Simulation summary

With HSE06 on r²SCAN geometries, we obtain for an O atom (neighbours Zn at 2.09 Å (which has 4 O), In at 2.11 Å (5 O), In at 2.19 Å (6 O), In at 2.22 Å (5 O); 2.65 Å from the defect) at an O vacancy (charge 0; the missing O was bonded to 2 In and 1 Ga; nearest metals Ga at 1.7 Å, In at 2.0 Å, In at 2.5 Å, Zn at 2.9 Å and In at 3.0 Å) in InGaZnO4 (amorphous, quench rate = 270 K/ps) (remark: such values missed their lab check; a learned potential made the glass; the sign means little, as η is near 1) a ¹⁷O quadrupole coupling C_Q (eQV_zz/h) of 2.60 MHz and a quadrupolar asymmetry of 0.88.
Calculations on one B-for-Si substitution 2.5 Å deep in tetragonal MoSi2(112) with Si termination with RPBE on rescaled rev-vdW-DF2 geometries (remark: the same calculation in rev-vdW-DF2 missed its lab check on pure metals) yield a formation energy of substitutional B at the Si site relative to BH3(g) − 3/2 H2(g) and Si(s) of 0.24 eV and a solute segregation energy (zero at the corresponding site 4.4 Å deep, negative where this site is more stable) of -0.74 eV.
Calculations on a Zn atom (bonded to 4 O; 2.36 Å from the defect) at interstitial H (charge +1; as a hydroxyl; nearest metals Zn at 2.3 Å, Zn at 2.4 Å, Zn at 2.4 Å, Zn at 2.6 Å and Zn at 2.6 Å) in amorphous indium-zinc oxide (1:3 In:Zn) with LAK on r²SCAN geometries (remark: such values missed their lab check; a learned potential made the glass) yield a QCC C_Q for Zn-67 of 12.4 MHz.
With rev-vdW-DF2//r²SCAN+rVV10, we obtain for butyl(dimethylamino)dimethylsilane adsorbed on amorphous HfO2 with 6.7 OH per 100 Å² of surface (lateral cell area: 1.19 nm²) (remark: not checked against measurements; crowded by its periodic images; one patch of a glass that a learned potential made) an adsorption energy of the intact molecule, negative when bound of -1.10 eV.
With r²SCAN-D4/SMD//B3LYP-D4, we obtain for the aqueous cleavage of the Si-C bond of Si(OH)F2-CH2SiH3 (a cluster model of SiC or SiCO) by HF2⁻ (3 further explicit waters, etchant at 1 mol/L, associative path) (remark: this method missed its lab check; the change with temperature is unreliable; B3LYP-D4 and ωB97M-V disagree, so the saddle may be misplaced) a common logarithm of the transition-state theory (TST) rate per bond per second in 1 molar etchant at 80 °C of -2.6.
Calculations on the complex formed by aluminum at a substitutional site and a carbon interstitial defect (Al_Si–C_i) in diamond cubic silicon (charge 0, spin 1/2, about C2v symmetry, nucleus: C with 2 Si at 1.82 Å and 1 Al at 1.88 Å, part of the defect and with the most spin) with r²SCAN on HSE06 geometries yield a net spin within the atom's Voronoi cell of 0.576 electrons.
Calculations on an isolated pair of neutral C and Cd atoms (lowest electronic state found, relative to the separate atoms) with scalar-relativistic PBE0 (remark: not checked against measurements) yield an interatomic potential at 1 Å of 44.99 eV, an interatomic potential at 1.1 Å of 28.82 eV, an interatomic potential at 1.2 Å of 18.44 eV, an interatomic potential at 1.3 Å of 11.60 eV, an interatomic potential at 1.4 Å of 7.042 eV and an interatomic potential at 1.5 Å of 3.999 eV.
With PBEsol ΔSCF on r²SCAN+rVV10 geometries, we obtain for a Ge atom (in GeH2; bonded to 2 H, and to 2 Ru of the surface) of reacted GeH4 (split into GeH2 (on Ru) and 2 × H (on Ru)) on clean (110)-oriented RuAl surface (coverage = 1.00/nm2) (remark: its lab check passed, but had no case like this; a 3p hole stands in for the 3d one; other products may be lower) an E_B(Ge 3d5/2) (E_F = 0, calibrated to one experimental line) of 28.61 eV.
With transition-state theory with Eckart tunneling on CCSD(T)//ωB97X-D3(BJ), we obtain for oxygen atom transfer between MoOCl4 and CO to give MoCl4 and CO2 in the gas phase (remark: the same calculation in ωB97M-V missed its lab check on rates; needs a change of spin, so may be far slower; a far lower saddle may exist; its basis overbinds saddles with such heavy atoms, so the barrier is probably too low) a log₁₀ k_∞ at 100 °C (singlet PES, k_∞ in cm³ molec⁻¹ s⁻¹) of -37.3, a log₁₀ k_∞ at 200 °C (singlet PES, k_∞ in cm³ molec⁻¹ s⁻¹) of -32.3, a log₁₀ k_∞ at 300 °C (singlet PES, k_∞ in cm³ molec⁻¹ s⁻¹) of -29.0 and a log₁₀ k_∞ at 400 °C (singlet PES, k_∞ in cm³ molec⁻¹ s⁻¹) of -26.7.
With ωB97M-V//ωB97X-D3(BJ), we obtain for the gas-phase reaction of Rh(CH2CHCH2)(CO)2 with Si2H6 giving the oxidative-addition product Rh(CH2CHCH2)(SiH3)2(CO)2 (remark: this method missed its lab check on transition metals' reaction enthalpies) a heat of reaction ΔH at 298 K of -69.5 kJ/mol, a ΔG_rxn (100 °C, 1 bar) of -3.9 kJ/mol, a ΔG_rxn (200 °C, 1 bar) of 13.8 kJ/mol, a ΔG_rxn (300 °C, 1 bar) of 31.4 kJ/mol and a ΔG_rxn (400 °C, 1 bar) of 48.9 kJ/mol.
Calculations on an O atom (neighbours Zn at 1.93 Å (which has 3 O), Zn at 2.03 Å (4 O), Zn at 2.07 Å (3 O), Zn at 2.14 Å (4 O); 3.1 Å from the defect) at an O vacancy holding one H (charge 0; as H on metal; the missing O was bonded to 4 Zn; nearest metals Zn at 1.7 Å, Zn at 2.1 Å, Zn at 2.2 Å, Zn at 2.7 Å and Ga at 3.2 Å) in amorphous gallium-zinc oxide (1:5 Ga:Zn) with HSE06 on r²SCAN geometries (remark: not checked against measurements; a learned potential made the glass; it may ionize in a larger cell; this form is never the stable one in HSE06) yield a ¹⁷O a_iso of -130 MHz, a principal value of A(¹⁷O) with the smallest magnitude of -122 MHz, an intermediate-magnitude principal value of the ¹⁷O hyperfine tensor of -123 MHz and a principal value of A(¹⁷O) with the largest magnitude of -144 MHz.
Calculations on the gas-phase reaction SiH2(NMe2)2 → SiH2(NMe2) + NMe2 with a collision-limit estimate on ωB97M(2)//PBE0-D3(BJ) (remark: not checked against measurements) yield an upper-bound log10 k(p→∞) at 200 °C, with k in s⁻¹ of -23.4, an upper-bound log10 k(p→∞) at 300 °C, with k in s⁻¹ of -15.8 and an upper-bound log10 k(p→∞) at 400 °C, with k in s⁻¹ of -10.4.
Calculations on C2H2 adsorbed on Al/Sc-terminated Al3Sc(111) with detailed balance with unit sticking on optB88-vdW//rev-vdW-DF2 (remark: the same calculation in rev-vdW-DF2 missed its lab check on binding energies) yield a log10 of the desorption rate constant in s⁻¹ at 200 °C of -7.7, a log10 of the desorption rate constant in s⁻¹ at 300 °C of -3.5 and a log10 of the desorption rate constant in s⁻¹ at 400 °C of -0.5.
Calculations on cyclo[C(CHCH2)CH(O)CHCHCHCH]* → cyclo[C(CHCH)CH(O)CHCHCHCH]* + H* on Ru(10-15) with harmonic transition-state theory on rev-vdW-DF2 (remark: this method missed its lab check on barriers) yield a 200 °C forward rate constant, log10(k/s⁻¹) of 6.3, a 300 °C forward rate constant, log10(k/s⁻¹) of 7.4, a 400 °C forward rate constant, log10(k/s⁻¹) of 8.2 and a log10 of the site-normalized backward rate constant in s⁻¹ at unit coverages, 300 °C of 4.4.
With ωB97M-V//ωB97X-D3(BJ), we obtain for gaseous RuO(dmbd)(CO)2 (dmbd: 2,3-dimethylbutadiene) a ΔE(singlet → triplet) of 0.0 kJ/mol.
With rev-vdW-DF2, we obtain for the adsorbed Ta(HCl)(NH)Cl species on the N-terminated (10-11) facet of ε-phase TaN (remark: some starts fell apart, so it may be short-lived) a net atoms-in-molecules (AIM) charge of the adsorbate of -0.30 e, an adsorbate-induced work function change, one adsorbate per 1.12 nm² of -0.29 eV and a highest harmonic vibrational frequency of the adsorbate of 3341 cm^-1.
Calculations on polar orthorhombic (Pca21) HfO2 with Sr on 3.12% of the cation sites and compensating vacancies on 1.56% of the O sites ((001) film, equibiaxial strain -1%, one SQS realization, cell contents Hf31SrO63) with PBEsol (remark: not checked against measurements) yield an a lattice parameter of 5.188 Å, a lattice constant b of 4.973 Å and a c of 5.099 Å.
Calculations on lanthanum at the silicon position (La_Si) in zinc blende Ge0.5Si0.5 with G0W0 from r²SCAN + r²SCAN relaxation energies (remark: not converged with the cell's size; less sure for a partly filled d or f shell; a charge may not be stable; not checked against measurements) yield a transition level ε(+/0) measured from the VBM of 0.57 eV and an acceptor ionization energy (0/−) of 0.65 eV.
Calculations on gaseous Mg(OAc)2 (name: bis(acetato)magnesium) with PBE0-D3(BJ)//ωB97X-D3(BJ) (remark: not checked against measurements) yield a vertical ionization energy of 10.38 eV and an adiabatic ionisation potential (AIP) for forming the rearranged cation of 9.79 eV.
With a mean-field microkinetic model on RPBE//rev-vdW-DF2 (worse than guessing on published processes), we obtain for thermal ALD of molybdenum on Mo(110) with Mo(CH2CHCH2)4 as the precursor, followed by CH3CH2I and then H2 (doses: 10 Pa for 2 s then 100 Pa for 10 s then 100 Pa for 10 s, with 5 s purges) (remark: this model missed its lab check; the precursor already loosens a ligand as it lands; the model has no sink for the precursor's carbon, so any that stays limits growth; no growth of Mo, with solid C favoured; that may be false, as this functional puts deposition too far uphill) a net GPC (Mo, 100 °C) of 0.00 atoms/nm², a net GPC (Mo, 200 °C) of 0.00 atoms/nm², a net GPC (Mo, 300 °C) of 0.00 atoms/nm² and a net GPC (Mo, 400 °C) of 0.00 atoms/nm².
Calculations on SiCl3F* dissociation into SiCl2F* and Cl* on the Si-terminated C49-TiSi2(021) surface (a < c < b) with harmonic transition-state theory on RPBE//rev-vdW-DF2 (remark: the saddle is mainly another motion than the bond's breaking) yield a log10 of the site-normalized backward rate constant in s⁻¹ at unit coverages, 300 °C of -0.8 and a common logarithm of the reaction probability per molecule striking the surface from the gas at 300 °C of -13.6.
Calculations on a rearranged form of amorphous SiO2 with F, after replacing 1.4 O per nm² by 2 F each (1.45 nm² cell) with rev-vdW-DF2//r²SCAN+rVV10 (remark: one patch of a glass that a learned potential made) yield a ΔV_vac relative to the unmodified surface, referenced to the bulk-like potential in the slab interior of 0.02 eV.
Calculations on the complex formed by fluorine at the oxygen position and a fluorine interstitial defect (F_O–F_i) in bixbyite indium sesquioxide (spin-1/2 center with charge +1 and roughly C1 symmetry) with r²SCAN on HSE06 geometries yield a total spin population on the F atoms of 0.03 electrons, a total spin population on the In atoms of -0.02 electrons and a total spin population on the O atoms of 0.99 electrons.
Calculations on CH3CHCHC(CH3)O(a) → CH3CCHC(CH3)O(a) + H(a) on NiAl(110)-Al/Ni with optB88-vdW//rev-vdW-DF2 (remark: the same calculation in rev-vdW-DF2 missed its lab check) yield an E_a from the adsorbed reactant of 0.90 eV and a saddle-point energy with respect to the gaseous reactant of -0.44 eV.